{"formula": "Zn₄Y", "sg": "Cmcm", "xc": "r2SCAN", "reflectance dip wavelength [nm]": 520, "dip reflectance [%]": 41}